First-principles data

Q: What does r2SCAN give for Ag4Te2Se in C2/m?
A: The Ag 4d electron count per atom (filled states) is 9.9, the occupied Ag 4d band centre relative to E_F is -4.42 eV, the Te 5s electron count per atom (filled states) is 1.9, the occupied Te 5s band centre relative to E_F is -11.84 eV, the Te 5p electron count per atom (filled states) is 4.4 and the occupied Te 5p band centre relative to E_F is -3.39 eV.